Computed values

[r²SCAN] BiNi6Sc12 (R-3, No. 148): net magnetic moment = 0.0 μB/atom
[r²SCAN] Zr3TiO8 (P1), (-111) surface: surface energy = 1.3 J/m2
[r2SCAN, harmonic] defect chalcopyrite mercury thiogallate, element: Hg: root-mean-square displacement of Hg along one axis at 298 K by r2SCAN = 0.141 Å
[GGA-PBEsol] BiInSn (I41md, No. 109), wavelength: 555, thickness: 200: least plasma energy over polarisations = 2.16 eV, ratio of the second-greatest to the greatest of the three principal plasma energies = 1, reflectance at 555 nm = 47 %, plasmonic quality −ε1/ε2 at 555 nm = 0.00, lightness L* = 74.8, redness a* = 1
[GGA-PBEsol] Pd3Sn4 (C2/m, No. 12): shear modulus = 37 GPa, Young's modulus = 101 GPa
[r2SCAN+rVV10] arsenic triselenide (As2Se3) (Pnma, No. 62), (101) surface: surface energy = 0.2 J/m2
[r²SCAN] (110) IrSc3Zn2 surface (Cmmm, No. 65): surface energy = 1.5 J/m2
[r2SCAN+U] CoF6Mg (R-3, No. 148) (remark: without scattering by spins): lattice thermal conductivity along a at 300 K by the Boltzmann equation in r2SCAN+U = 7.78 W/(m K), lattice thermal conductivity along b at 300 K by the Boltzmann equation in r2SCAN+U = 7.78 W/(m K), lattice thermal conductivity along c at 300 K by the Boltzmann equation in r2SCAN+U = 10.72 W/(m K), lattice thermal conductivity in its best direction at 300 K by the Boltzmann equation in r2SCAN+U = 10.72 W/(m K), mean lattice thermal conductivity with one isotope of each element at 300 K by the Boltzmann equation in r2SCAN+U = 8.77 W/(m K)
[PBEsol, for the best-conducting or the mean polarisation] Ca3Ga2Pd2 (Pbcm, No. 57), wavelength: 633, thickness: 10 (remark: above a zero of ε1 at 3.49 eV that is too damped to count): energy of the lowest plasmon for the best-conducting or the mean polarisation = 11.48 eV
[r²SCAN] lanthanum stannate pyrochlore, gap: HSE06, wavelength: 589, thickness: 500: theoretical Kane energy of the transition across the least direct gap = 0.00 eV
[r2SCAN+rVV10, for the best-conducting or the mean polarisation] Bi6O12Ta (R-3, No. 148): energy of the lowest plasmon for the best-conducting or the mean polarisation = 0.87 eV
[r²SCAN] (21-30) AlNZr2 surface (P63/mmc, No. 194): work function = 3.1 eV